## Ca₂MgPt₂ (Immm, No. 71), averaged over orientations, single crystal with fully diffuse surfaces
r2SCAN + a Boltzmann size-effect model results
remark: not checked against measurements; its bulk resistivity comes from a calculation that missed its lab check
ρ_film (5 nm, 295 K): 24.6 micro-ohm cm
ρ_film (10 nm, 295 K): 17.5 micro-ohm cm
ρ_film (20 nm, 295 K): 13.6 micro-ohm cm
ρ_film (50 nm, 295 K): 11.1 micro-ohm cm

## gas-phase reaction VOF3 → VOF2 + F
PBE0-D3(BJ) results
interatomic distance from vanadium to the fluorine atom of the leaving ligand in the reactant: 1.713 angstrom
total Wiberg-Mayer bond order to the leaving ligand: 0.83
relaxed force constant of the bond that breaks: 501 N/m
Σq_Bader over the atoms of the leaving ligand, reactant state: -0.58 e
De (frozen fragment geometries): 501 kJ/mol

## clean Si₀.₅Ge₀.₅(100)-p(2×2) with buckled dimers, Cl atom (bonded to Si of the surface) of reacted SiHCl3 (split into Cl2HSi (on Ge) and Cl (on Si)), coverage 0.82 per nm²
r2SCAN+rVV10 results
remark: one random arrangement of the alloy; other products may be lower
r(Cl_ads–Si_surf): 2.08 angstrom
height h above the top non-H atom of the adsorbate-free slab: 1.5 angstrom

## AlN, Si_N, charge -1, atom: N with 4 Al at 1.85 to 1.90 Å, 3.2 Å from the defect
DFT-r2SCAN results
net Bader charge on N in the ground state: -2.40 e
change in N Bader charge relative to the perfect crystal: 0.00 e

## hydrogenated a-SiCN containing 39 atom % H (Si₃₆N₂₂C₂₈H₅₄ supercell), reaction Si-C + HCl → Si-Cl + H-C of one molecule with one Si-C bond, at one 1.92 Å bond picked for a low transition state, with the attacked Si bonded to 2 N and 2 C, and the leaving C to 1 H and 3 Si at angles of 93°, 102° and 146° to the bond, in the product
r2SCAN+rVV10 results
remark: the glass is a bond-switching model
attacked-Si Bader charge: 2.90 e
net Bader charge on the departing C: -1.38 e
Bader charge of the chlorine from the molecule: -0.76 e
Bader charge of the transferred hydrogen: 0.00 e

## third transition state in the aqueous cleavage of the Si-C bond of Si(OH)3-C(SiH3)3 (a cluster model of SiC or SiCO) by HF, 3 further explicit waters, etchant at 1 mol/L, associative path; at this point: 3 H transfers
ωB97M-V/SMD//B3LYP-D4 results
q_IAO(central Si): 2.01 e
IAO charge q(C) of the leaving atom: -1.52 e

## bare RuAl(110) surface, Zn atom (in C2H5Zn; bonded to C, and to 2 Ru of the surface) of reacted ZnEt2 (split into C2H5Zn (on Ru) and C2H5 (on Ru)), coverage 1.00 per nm²
r2SCAN ΔSCF on r2SCAN+rVV10 geometries results
remark: not checked against measurements; other products may be lower
core-level Zn 2p3/2 binding-energy shift (relative to Zn bonded to 2 C in gaseous ZnEt2, after adding the adsorbate-free surface's work function): -2.84 eV
initial-state part of the Zn 2p3/2 shift (relative to Zn bonded to 2 C in gaseous ZnEt2, after adding the adsorbate-free surface's work function): 0.48 eV
final-state (screening) part of the Zn 2p3/2 shift (relative to Zn bonded to 2 C in gaseous ZnEt2, after adding the adsorbate-free surface's work function): -3.32 eV

## perovskite CaTiO₃ with 1 Al substituting for Ti and 1 H interstitial per 8 formula units, lowest arrangement found, stress-free, space group P1, pseudocubic axes a ≤ b ≤ c
r2SCAN+rVV10 results
remark: this method missed its lab check; the cell is polar, so this may be a frozen ferroelectric's response
soft-mode frequency along the a axis: 95 1/cm
soft-mode frequency ωs in the b direction: 77 1/cm
soft-mode frequency (E ∥ c): 77 1/cm
relative contribution of the soft mode to the lattice dielectric constant along a: 0.09
soft-mode fraction of the ionic dielectric constant along b: 0.36
relative weight of the soft mode in the phonon part of the permittivity (E ∥ c): 0.21

## dehydrated amorphous SiO₂ surface exposing strained silicon atoms and bearing 1.4 free OH groups per square nanometer, Cl atom (bonded to Al, and to Si of the surface) of intact adsorbed AlMe2Cl, coverage 0.69 per nm²
r2SCAN ΔSCF on r2SCAN+rVV10 geometries results
remark: not checked against measurements; one small patch, and a learned potential made the glass; the surface is metastable, as it has a lower form; at best metastable, as a reacted form is lower
core-level Cl 2p3/2 binding-energy shift (relative to Cl bonded to Al in gaseous AlMe2Cl): 1.09 eV
initial-state part of the Cl 2p3/2 shift (relative to Cl bonded to Al in gaseous AlMe2Cl): 2.06 eV
final-state (screening) part of the Cl 2p3/2 shift (relative to Cl bonded to Al in gaseous AlMe2Cl): -0.97 eV

## α-Sb₂Te₃, C_Sb, in the growth that favours it most, with chemical potentials relative to the elements of 0 eV for C and -0.33 eV for Sb
r2SCAN+rVV10 with HSE06 band edges results
remark: an unsure finite-size correction; not checked against measurements
E_f(q = +1, EF = E_VBM): 3.83 eV
E_f(q = 0, EF = E_VBM): 3.94 eV
E_f(q = -1, EF = E_VBM): 4.17 eV
formation energy with the Fermi level at midgap: 3.94 eV

## low-density amorphous structure of InGaZnO₄ at 5.53 grams per cubic centimetre, O atom (neighbours Zn at 1.95 Å (which has 4 O), Zn at 1.95 Å (4 O), Zn at 2.02 Å (4 O), Zn at 2.04 Å (4 O); 3.45 Å from the defect) at an O vacancy (charge 0; the missing O was bonded to 1 In, 1 Ga and 1 Zn; nearest metals Zn at 1.4 Å, Ga at 1.7 Å, In at 1.9 Å, Zn at 2.8 Å and Zn at 3.4 Å)
LAK ΔSCF on r2SCAN geometries results
remark: not checked against measurements; a learned potential made the glass
O 1s XPS binding energy shift vs. the mean over O atoms in the defect-free film: -0.02 eV

## pair of neutral Se and Te atoms in vacuum, lowest electronic state found, relative to the separate atoms
scalar-relativistic ωB97M-V results
remark: not checked against measurements
interaction energy ΔE_int at 2.2 Å: -2.761 eV